Q: What does r2SCAN meta-GGA give for the (101) surface of Zr2FePdBi2 in I-42d (ending in half a plane of ZrBi over Pd)?
A: The displacement of surface zirconium atoms away from the middle of the slab is -0.34 Å and the displacement of surface bismuth atoms away from the middle of the slab is 0.03 Å.